First-principles data

[r2SCAN meta-GGA] Co6Cu3NiRu6 (space group Fmm2, #42) (remark: doubtful): heat of formation = 0.19 eV atom⁻¹
[DFT (PBEsol)] LaPdP (space group P63/mmc): heat of formation = -1.34 eV atom⁻¹
[DFT-LDA] CdCl3FRb2 (space group Immm, #71) (remark: doubtful: it includes the strain energy of another functional's geometry): heat of formation = -1.99 eV atom⁻¹
[WC] Hf2In4O12Sn (space group P1, #1) (remark: doubtful: it includes the strain energy of another functional's geometry): heat of formation = -2.26 eV atom⁻¹